Computed values

[rev-vdW-DF2] ReS6W2 (Cm): density of states N(E) averaged over approximately EF ± 0.2 eV = 0.496 states/eV per atom